{"formula": "solid Sn(C6H6NSe)(Me)2Cl (C6H6NSe has SMILES Cc1cccnc1[Se-])", "case": "molecular crystal, space group P21/c, 4 formula units per primitive cell", "xc": "rev-vdW-DF2", "mean Sn-Cl bond length [Å]": 2.515, "mean Sn-Se bond length [Å]": 2.620, "mean Sn-N bond length [Å]": 2.405, "mean Sn-C bond length [Å]": 2.148, "shortest intermolecular Cl-H contact [Å]": 2.74, "shortest intermolecular C-C contact [Å]": 3.38}
{"formula": "solid Sn(C17H31N2)Cl (C17H31N2 has SMILES CCCCC(=NC1CCCCC1)[N-]C1CCCCC1)", "case": "molecular crystal, space group Cmc21, 2 formula units per primitive cell", "xc": "rev-vdW-DF2", "mean Sn-Cl bond length [Å]": 2.570, "mean Sn-N bond length [Å]": 2.241, "shortest intermolecular Cl-C contact [Å]": 3.42, "shortest intermolecular H-H contact [Å]": 2.27, "shortest intermolecular C-H contact [Å]": 2.84, "shortest intermolecular Sn-Cl contact [Å]": 3.22}
{"formula": "solid Sn(C6H11)3Cl (C6H11 has SMILES [CH-]1CCCCC1)", "case": "molecular crystal, space group P21/c, 4 formula units per primitive cell", "xc": "rev-vdW-DF2", "remark": "the crystal's structure is less sure, from a coarse mesh", "mean Sn-Cl bond length [Å]": 2.487, "mean Sn-C bond length [Å]": 2.196, "shortest intermolecular H-H contact [Å]": 2.12, "shortest intermolecular Cl-C contact [Å]": 3.33, "shortest intermolecular Cl-H contact [Å]": 2.81, "shortest intermolecular Sn-Cl contact [Å]": 3.10}